Calculated properties

| crystal | space group | method | mean interband ε″ (800–2500 nm) |
|---|---|---|---|
| V3As2 | P4/m, #83 | r2SCAN | 32 |
| Y2RhIrB2N2 | P-4m2, #115 | r2SCAN | 22 |
| CaRhBi2 | Cmcm, #63 | r²SCAN+rVV10 | 31 |
| Zr6Ga3C2N | C2/m | r2SCAN | 30 |
| YZrP | I4/mmm, #139 | r2SCAN | 31 |
| Y3AuIn3Ge2 | P-62m, #189 | r2SCAN | 35 |
| LaAg2Al5 | Immm, #71 | r2SCAN | 38 |
| Ga7Al2 | P-31m, #162 | r2SCAN | 101 |